beta-Ga₂O₃ (C2/m, monoclinic), vacancy-lithium pair (V_{O}–Li_{Ga}), charge -2, on the O site with 3 Ga at 1.84 to 1.94 Å and the Ga site with 6 O at 1.94 to 2.07 Å by DFT (r2SCAN) (remark: such values missed their lab check) => mean initial-state O 1s binding energy shift of 2 atoms at 2.3 Å from the defect centre, relative to the pristine crystal -1.56 eV, mean initial-state O 1s binding energy shift of 2 atoms at 2.4 Å from the defect centre, relative to the pristine crystal -1.29 eV, initial-state O 1s core-level binding-energy shift relative to the perfect crystal (single atom 3.0 Å from the defect center, lower value of the 2 inequivalent sites at that distance) -1.37 eV, initial-state ΔEB(O 1s) w.r.t. perfect crystal (one atom at r = 3.0 Å from defect center, higher-valued of 2 site types at this r) -0.49 eV, mean initial-state O 1s binding energy shift of 2 atoms at 3.1 Å from the defect centre, relative to the pristine crystal -0.70 eV, mean initial-state O 1s binding energy shift of 2 atoms at 3.7 Å from the defect centre, relative to the pristine crystal -0.80 eV